First-principles data

## Ag2Ba2CuF14Zn [C2/c]
r2SCAN shifted to the HSE06 gap results
principal refractive index at 589 nm (9° from b): 1.87
index of refraction at 32° to the a-axis for a wavelength of 589 nm: 2.00
RI at 589 nm (33° from the c axis): 2.13

## Au3Ga4La2Mg [P-4m2]
DFT-r2SCAN results
EFG tensor eigenvalue Vzz for La: 7.92 ×10²¹ V/m²
ηQ(La): 0.17
La quadrupolar coupling magnitude: 39.4 MHz
La NQR frequency ν_NQR (highest line): 8.43 MHz
EFG tensor eigenvalue Vzz for Mg: -0.97 ×10²¹ V/m²
ηQ(Mg): 0.00

## Zr3FeRh2 [P4/mmm]
DFT-r2SCAN results
Fe local moment: 1.91 μB
Rh local moment: 0.10 μB

## Ca3Cu2Ge4 [C2/m]
DFT-r2SCAN results
3d-projected local density of states at the Fermi level per eV per calcium atom: 0.35
3d-projected local density of states at the Fermi level per eV per copper atom: 0.13
4s-projected local density of states at the Fermi level per eV per germanium atom: 0.016
4p-projected local density of states at the Fermi level per eV per germanium atom: 0.41

## Bi2NSeSr6 [P2_1/c]
r2SCAN+rVV10 results
Se 4p electron count per atom (filled states): 5.4
Se 4p-band center vs. EF (occupied states): -4.67 eV

## Br3Re [R-3m]
DFT-HSE06 results
theoretical minimum direct band gap: 1.48 eV
theoretical Eg^SOC: 1.45 eV
theoretical lowest direct energy gap with spin–orbit effects: 1.45 eV

## CaGePd2 [Pnma]
DFT-r2SCAN results
optical absorption per unit volume of a small spherical particle in water between 400 and 700 nm: 19 μm²/μm³
optical absorption per unit volume of a small spherical particle in water between 700 and 1350 nm: 7.6 μm²/μm³

## Ba3Np2O9Zn [P-3m1]
r2SCAN shifted to the HSE06 gap results
refractive index n (λ → ∞): 2.08
electronic dielectric constant: 4.33
real part of the complex refractive index at 589 nm: 2.15
birefringence in the long-wavelength limit: 0.042
589 nm birefringence: 0.085
direct absorption edge (α = 1 μm⁻¹): 2.69 eV

## Ba2ZnGa3Al4 [P-4m2]
DFT-r2SCAN results
Ba 5p electron count per atom (filled states): 5.9
Ba 5p-band center vs. EF (occupied states): -13.43 eV
Zn 3d electron count per atom (filled states): 10
Zn 3d-band center vs. EF (occupied states): -7.36 eV
Ga 4s electron count per atom (filled states): 1.1
Ga 4s-band center vs. EF (occupied states): -6.53 eV

## La3NiAlS7 [P63]
DFT-r2SCAN results
incompressibility: 59 GPa

## S4SnY2 [C2/m]
DFT-HSE06 results
theoretical minimum direct band gap: 2.12 eV
theoretical Eg^SOC: 1.47 eV
theoretical lowest direct energy gap with spin–orbit effects: 2.10 eV

## Zr3N2 [Immm]
DFT-r2SCAN results
C44: 92.3 GPa
C55: 112 GPa
C66: 112 GPa

## C26H30N2NiO4P2S4 [P-1]
r2SCAN+rVV10 results
mean atomic volume: 10.3 Å³ per atom

## BaCu4P2Sn [P4/mmm]
DFT-r2SCAN results
R(450 nm): 31 %
R(550 nm): 42 %
R(633 nm): 48 %
R(650 nm): 49 %

## FeSe5Zn4 [R3m]
DFT-r2SCAN results
in-plane (ab) hole effective mass: 3.6 m_0

## CoNiRhV [Pmmm]
DFT-r2SCAN results
ΔHf: -0.24 eV atom⁻¹

## As2ErNi4 [P4_2/mnm]
DFT-r2SCAN results
mean atoms-in-molecules (AIM) charge on Er: 1.65 e
mean atoms-in-molecules (AIM) charge on Ni: -0.05 e
mean atoms-in-molecules (AIM) charge on As: -0.72 e

## P2RhRuSr [I-4m2]
DFT-r2SCAN results
C11: 239 GPa
C12: 96.6 GPa
C13: 51.0 GPa
C33: 110 GPa
C44: 20.9 GPa
C66: 124 GPa

## Al9Gd2Ir3 [Cmcm]
DFT-r2SCAN results
DOS at the Fermi level: 0.31 per eV per atom

## NdOs4P12 skutterudite
DFT-r2SCAN results
density of states at the Fermi level with spin-orbit coupling: 0.29 per eV per atom

## B2F3Gd3O6 [C2/c]
DFT-r2SCAN results
μ0M: 0.50 T

## Fe6O15Sr4Y2 [Fmm2]
r2SCAN+U results
ΔHf: -2.50 eV atom⁻¹

## Rh5Sc4Zr [P4/mmm]
DFT-r2SCAN results
resistivity × MFP, worst axis: 16.2 ×10⁻¹⁶ Ω m²

## MnPd14Zn [Amm2]
DFT-r2SCAN results
mean atoms-in-molecules (AIM) charge on Mn: 0.94 e
mean atoms-in-molecules (AIM) charge on Pd: -0.10 e
mean atoms-in-molecules (AIM) charge on Zn: 0.49 e

## Ba3Cu2O5 [Immm]
DFT-r2SCAN results
incompressibility: 98 GPa

## CuNi4Pt4 [I4/mmm]
DFT-r2SCAN results
optical absorption per unit volume of a small spherical particle in water between 400 and 700 nm: 15 μm²/μm³
optical absorption per unit volume of a small spherical particle in water between 700 and 1350 nm: 3.3 μm²/μm³

## Hf3Mg2Pt3 [P6_3/mcm]
DFT-r2SCAN results
density of states at the Fermi level with spin-orbit coupling: 0.51 per eV per atom
cohesive energy per atom with spin-orbit coupling (SOC): 5.57 eV atom⁻¹

## BCaN3Sr2 [P4/mmm]
DFT-r2SCAN results
incompressibility: 76 GPa

## O5PtSe2 [C2/c]
r2SCAN+rVV10 shifted to the HSE06 gap results
principal refractive index at 589 nm (axis close to the bc-plane normal): 2.13
refractive index at 589 nm for light polarized along b: 2.17
RI at 589 nm (5° from the c axis): 2.31

## Ag3LaZn2 [Cmcm]
DFT-r2SCAN results
Zn 3d electron count per atom (filled states): 10
Zn 3d-band center vs. EF (occupied states): -7.57 eV

## CuPdRh [P4/nmm]
DFT-r2SCAN results
bare intraband plasma frequency ħω_p: 5.25 eV
lowest of the three principal unscreened plasma energies: 4.55 eV
−ε1/ε2 at 633 nm: 0.79
solar absorptance of an opaque sample: 25 %
light transmittance τv of a 10 nm layer: 18 %
width of the hyperbolic frequency range: 0.00 eV

## As2CaCdSr [Cmc2_1]
r2SCAN+rVV10 results
m*_DOS (electrons): 0.17 m_0
Nc at room temperature: 1.8e+18 cm⁻³
energy separation to the next conduction band: 0.34 eV
hole mass: 0.45 m_0
mdh*: 0.57 m_0
effective density of states for holes at room temperature: 1.1e+19 cm⁻³